Computed values

tetragonal IrO2 (iridium(IV) oxide) (P42/mnm, #136), one S atom captured by the O monovacancy, S with 3 Ir and 1 O neighbors; r2SCAN; shortest S-Ir distance 2.08 Å; shortest S-O distance 2.53 Å; distance of S from the nearest ideal O site (a vacated one) 0.06 Å